We ran rVV10 on Bi4Se2S [R-3m] and found that its E<sub>form</sub> is -0.30 eV per atom.
When tetragonal PbTiO<sub>3</sub> [No. 99] is calculated with mBEEF, the median ħω of optical transitions is 6.729 eV.
When tetragonal YScAu<sub>2</sub>Cd<sub>2</sub> [No. 123] ((3+3) SL) is calculated with PET-OMat-S (machine-learned potential), the mean atomic volume is 21.5 Å³ per atom.
When Al2SeSBrCl [Pm] (1 + 1 superlattice) is calculated with r2SCAN+D3(BJ), the median ħω of optical transitions is 7.891 eV.
We ran r2SCAN+D4 on a two-dimensional crystal of Mg<sub>2</sub>Ga<sub>2</sub>S<sub>5</sub> (bilayer, one layer rotated by 180°, S directly above S) and found that its electron affinity χ is 3.85 eV.
We ran r2SCAN-L on AgAl [P21/m] and found that its D(E) averaged from about 0.4 eV below to about 0.4 eV above E<sub>F</sub> is 0.240 states/eV per atom.
When tetragonal ordered Hf<sub>0.25</sub>Ti<sub>0.25</sub>Zr<sub>0.5</sub>TaGe [No. 99] ((1+1) SL) is calculated with LDA (remark: doubtful: it includes the strain energy of another functional's geometry), the E<sub>form</sub> is -0.62 eV per atom.
When orthorhombic RuSiTe<sub>4</sub> [No. 29] ((2+2) SL) is calculated with PBEsol, the D(E) averaged from about 0.4 eV below to about 0.4 eV above E<sub>F</sub> is 0.415 states/eV per atom.
We ran HSE06 on orthorhombic ordered GaAs<sub>0.5</sub>P<sub>0.5</sub> [No. 29] ((2+2) SL) and found that its electron effective mass is 0.17 m₀.
When tetragonal ordered MnAl<sub>0.5</sub>Ga<sub>0.5</sub> [No. 123] is calculated with r2SCAN, the E<sub>form</sub> is -0.28 eV per atom.
When tetragonal GeSeS [No. 115] ((2+2) SL) is calculated with LDA, the mean atomic volume is 22.2 Å³ per atom.
We ran PBEsol on MgZr2In [P4/mmm] and found that its D(E) averaged from about 0.4 eV below to about 0.4 eV above E<sub>F</sub> is 0.829 states/eV per atom.
When trigonal CsRbAgCuTe<sub>2</sub> [No. 156] ((1+1) SL) is calculated with PBEsol, the E<sub>form</sub> is -0.55 eV per atom.
We ran MACE-MPA-0 (machine-learned potential) on orthorhombic CrWMn<sub>2</sub>O<sub>8</sub> [No. 38] ((1+1) SL) and found that its B<sub>0</sub> is 44 GPa.
When Sn3SSeTe [Imm2, orthorhombic] is calculated with HSE06, the E<sub>form</sub> is -0.31 eV per atom.
When Mo3MnInSnC2 [P3m1] (1 + 1 superlattice) is calculated with PBEsol, the crystallographic density D<sub>x</sub> is 9.040 g/cm³, the nearest-neighbor distance averaged over all atoms is 2.261 angstrom, the lattice parameter a is 3.096 angstrom, the c lattice constant is 13.28 angstrom, the average distance d<sub>avg</sub> from In to the 12 nearest atoms is 3.021 angstrom and the average distance d<sub>avg</sub> from Sn to the 12 nearest atoms is 2.961 angstrom.